First-principles data

Calculations on the (101) surface of Ba2AgTeO6 (I4/m) (ending in O over Ba, O and O, from the bulk band edges) with r²SCAN yield a CBM depth below vacuum of 5.02 eV.